amorphous InGaZnO_x (In/Ga/Zn molar ratio 1/1/4), Zn atom (neighbours O at 1.91, 1.98, 2.29 and 2.30 Å; H at 1.78 Å; nearest metal Ga at 2.87 Å; 1.78 Å from the defect) at an O vacancy holding one H (charge 0; as H on metal; the missing O was bonded to 1 Ga and 2 Zn; nearest metals Ga at 1.8 Å, Zn at 1.9 Å, Zn at 2.1 Å, Zn at 3.2 Å and Zn at 3.2 Å) by LAK on r²SCAN geometries (remark: a learned potential made the glass; this form is never the stable one in HSE06) → local s spin magnetization inside the PAW sphere 0.003 electrons, α minus β p-electron population in the atom's PAW sphere 0.008 electrons, n<sub>d</sub>↑ − n<sub>d</sub>↓ in the atom's PAW sphere 0.005 electrons
In-Ga-O in the amorphous phase (In:Ga at. ratio 1:5), Ga atom (neighbours O at 1.81, 1.84, 2.01 and 2.04 Å; nearest metal Ga at 2.82 Å; 3.49 Å from the defect) at an O vacancy (charge +1; the missing O was bonded to 3 Ga; nearest metals Ga at 1.5 Å, Ga at 1.9 Å, Ga at 2.1 Å, Ga at 3.2 Å and Ga at 3.5 Å) by LAK on r²SCAN geometries (remark: a learned potential made the glass; this form is never the stable one in HSE06) → local s spin magnetization inside the PAW sphere 0.005 electrons, α minus β p-electron population in the atom's PAW sphere 0.007 electrons, n<sub>d</sub>↑ − n<sub>d</sub>↓ in the atom's PAW sphere 0.002 electrons